DFT results

PET-OMat-S (machine-learned potential) run on monoclinic gadolinium niobate (010) surface, 5.5-Å-thick slab finished: surface energy γ = 0.91 J/m2
r2SCAN run on Zn₂Au₂MgSr (112̄0) surface (P3̄m1), 4.5-Å-thick slab finished: surface energy γ = 0.94 J/m2
HSE06 run on SnAg₂Te₃ (010) surface (Fdd2), 6.8-Å-thick slab (remark: doubtful: it includes the strain energy of another functional's geometry) finished: surface energy γ = 0.30 J/m2
PET-OMat-S (machine-learned potential) run on Tl₃Cs₂Cl₅ (100) surface (C2/m), 20.0-Å-thick slab finished: surface energy γ = 0.18 J/m2
PET-OMAD-S (machine-learned potential) run on MgCaSrP₂ (110) surface (Cmc2₁), 8.2-Å-thick slab finished: surface energy γ = 1.04 J/m2
r2SCAN+SOC run on monoclinic hafnia (100) surface, 10.0-Å-thick slab (remark: doubtful: it includes the strain energy of another functional's geometry) finished: surface energy γ = 1.91 J/m2
MACE-MPA-0 (machine-learned potential) run on Co₅MoTi₆ (001) surface (Immm), 12.6-Å-thick slab finished: surface energy γ = 2.07 J/m2
LDA run on Ag3Cu (P-6m2), (11-20) surface, 8.4 Å film (remark: doubtful: it includes the strain energy of another functional's geometry) finished: surface energy γ = 1.30 J/m2
r2SCAN+SOC run on RhLa₂As₂ (112̄0) surface (P6₃/mmc), 8.5-Å-thick slab (remark: doubtful: it includes the strain energy of another functional's geometry) finished: surface energy γ = 1.16 J/m2
r2SCAN+D4+SOC run on InZn₂LaMg (100) surface (I4̄m2), 8.8-Å-thick slab finished: surface energy γ = 1.18 J/m2
MACE-MPA-0 (machine-learned potential) run on ordered Mg₀.₅Cd₀.₅Te (100) surface (Pmn2₁), 11.4-Å-thick slab finished: surface energy γ = 0.22 J/m2
r2SCAN run on Al₃Co (0001) surface (P6₃/mmc), 7.5-Å-thick slab finished: surface energy γ = 1.72 J/m2
PBEsol run on Cs2AgAuCl6 (I4/mmm), (100) surface, 3.6 Å film finished: surface energy γ = 0.15 J/m2
AM05 run on Ru₂BaGe₂ (100) surface (Fddd), 6.3-Å-thick slab (remark: doubtful: it includes the strain energy of another functional's geometry) finished: surface energy γ = 1.43 J/m2
PBEsol run on In₂Pd₂Sc (0001) surface (P3̄m1), 10.9-Å-thick slab finished: surface energy γ = 1.06 J/m2
r2SCAN run on HfZrTa2Si2 (I4mm), (100) surface, 7.6 Å film finished: surface energy γ = 2.60 J/m2